DFT results

| Formula | Space group | Functional | V/N [Å3/atom] |
|---|---|---|---|
| EuNa3F6 | #148 | r²SCAN | 15.3 |